Calculated properties

Formula  Space group  System  measured  Functional  Remark  Surface energy [J/m²]
B2 LuAu  Pm-3m  (110) surface, 14.8 Å film  -  r²SCAN  -  1.17
NbP(110) slab  I41md, no. 109  5.9 Å film  -  PW91  doubtful: it includes the strain energy of another functional's geometry  2.15
WMoSi4  Cmmm  (010) surface, 15.6 Å film  -  r²SCAN+rVV10  doubtful: it includes the strain energy of another functional's geometry  2.87
InAlN2  P3m1  (11-20) surface, 5.0 Å film  -  LDA  doubtful: it includes the strain energy of another functional's geometry  1.88
In2GaP2As(100) slab  Imm2, no. 44  8.3 Å film  -  PBE  -  0.55
delta′-NbN(10-10) slab  -  5.1 Å film  -  PBEsol  -  2.48
TiW2(11-20) slab  P-3m1, no. 164  6.7 Å film  -  MACE-MPA-0 (machine-learned potential)  -  2.77
MgPtO2(11-20) slab  R-3m, no. 166  7.4 Å film  -  PBE  -  0.85
L10 NiPd(110) slab  -  5.8 Å film  -  EAM (force field)  -  1.64
t-HfO2(100) slab  -  8.9 Å film  -  MACE-MPA-0 (machine-learned potential)  -  1.41
FeSi-type AuBe(001) slab  -  9.3 Å film  -  AM05  doubtful: it includes the strain energy of another functional's geometry  1.31
gamma-Ni(001) slab  -  8.7 Å film  Ni (Fm-3m): mean surface energy 1.73 J/m²  PBEsol  -  2.67
Mn2SbBi  P-6m2  (11-20) surface, 6.3 Å film  -  PBE  -  0.86
Co  Fm-3m  (001) surface, 12.3 Å film  Co (Fm-3m): mean surface energy 1.95 J/m² (solid at melting point)  MACE-MPA-0 (machine-learned potential)  -  2.61
fluorite-type CoSi2(111) slab  -  6.2 Å film  -  MACE-MPA-0 (machine-learned potential)  -  1.47
B31 NiSi(001) slab  -  8.4 Å film  -  MACE-MPA-0 (machine-learned potential)  -  1.88